First-principles data

bare Mo(110) versus amorphous SiO2 with 4.1 OH per nm², initial uptake of tetraisopropoxohafnium with no inhibitor, precursor at 10 Pa by transition-state theory on r2SCAN+rVV10 (no better than guessing on published processes) (remark: this method missed its lab check on sticking probabilities; first steps on ideal surfaces, not a film's selectivity; one patch of a glass that a learned potential made; the slab has a lower form; this approach missed its lab check on selectivity; uptake on Mo(110) may be too high) → log10 of the uptake rate ratio of Mo(110) to SiO2 at 150 °C 0.0, log10 of the uptake rate ratio of Mo(110) to SiO2 at 250 °C 0.0, log10 of the uptake rate ratio of Mo(110) to SiO2 at 350 °C 0.0